DFT results

Task: estimate the transition-state theory on optB88-vdW//r2SCAN+rVV10 result for the reaction N-H* + Ru(PhEt)(Et-chd) → N-Ru(Et-chd)(PhEt·H)* (Ru(PhEt)(Et-chd) = (1-ethyl-1,4-cyclohexadiene)(ethylbenzene)ruthenium) on non-crystalline Si$_{3}$N$_{4}$ with 4.3 surface NH$_{2}$ and 4.3 surface NH per square nanometer (lateral cell area 1.16 nm², under 10 Pa of gas) (remark: r2SCAN+rVV10 missed its lab check on sticking probabilities; a lower path may exist; crowded by its periodic images; its edge-sharing tetrahedra may be unusually reactive; one patch of a glass that a learned potential made; the adsorbed and transition states count from slightly different forms of the surface; the reference surface relaxed to a lower form; the slab has a lower form; with estimated vibrations).
Answer: log10 of the surface reaction rate constant relative to the adsorbed state, k in s⁻¹, T = 250 °C -5.4

Task: estimate the transition-state theory on rev-vdW-DF2//r2SCAN+rVV10 result for the reaction O-H* + HfCp2Cl2 → O-Hf(C5H5)Cl2* + CpH (HfCp2Cl2 = dichlorobis(cyclopentadienyl)hafnium) at a full inhibitor layer of (dimethylamino)trimethylsilane (bound by SiMe3(NMe2) + H* → SiC3H9* + C2H7N; 2.5 per nm²) on amorphous HfO2 with 6.7 OH per nm² (1.19 nm² cell, gas at 10 Pa) (remark: not checked against measurements; from a constrained structure, not a true saddle; one patch of a glass that a learned potential made; with estimated vibrations).
Answer: log10 of the surface reaction rate constant relative to the adsorbed state, k in s⁻¹, T = 250 °C -16.0

Task: estimate the transition-state theory on optB88-vdW//r2SCAN+rVV10 result for the reaction SiMe3(NMe2) → SiMe3* + NMe2* (SiMe3(NMe2) = (dimethylamino)trimethylsilane) on clean Pt(111) (lateral cell area 1.07 nm², under 10 Pa of gas) (remark: r2SCAN+rVV10 missed its lab check on sticking probabilities; its electronic state is in doubt; with estimated vibrations).
Answer: log10 of the surface reaction rate constant relative to the adsorbed state, k in s⁻¹, T = 250 °C 2.5

Q: What does transition-state theory on optB88-vdW//r2SCAN+rVV10 give for the reaction HfCp(NMe2)3 → Hf(C5H5)(NMe2)2* + NMe2* (HfCp(NMe2)3 = (cyclopentadienyl)tris(dimethylamido)hafnium) at a full inhibitor layer of diethyl sulfide (bound by Et2S → C2H5S* + C2H5*; 2.7 per nm²) on clean W(110) (lateral cell area 1.48 nm², under 10 Pa of gas) (remark: not checked against measurements; from a constrained structure, not a true saddle; the inhibitors move aside, over an unknown barrier; with estimated vibrations)?
A: The log10 of the surface reaction rate constant relative to the adsorbed state, k in s⁻¹, T = 250 °C is -18.2.